First-principles data

| compound | symmetry | case | method | remark | Em (3D diffusion, without ZPE) [eV] | ZPE-corrected 3D migration barrier (ZPE from r2SCAN) [eV] |
|---|---|---|---|---|---|---|
| Ru2Al3 intermetallic | I4/mmm | P_i diffusion | RPBE on rescaled r2SCAN geometries | not checked against measurements | 2.32 | 2.30 |
| TaC | Fm-3m | S migration by the interstitial mechanism, at rest S takes a site of C and pushes that atom out | PBEsol on rescaled r2SCAN geometries | not checked against measurements; the small cell strains the interstitial, raising its energy; the small cell strains the saddle, raising its energy | 2.74 | 2.74 |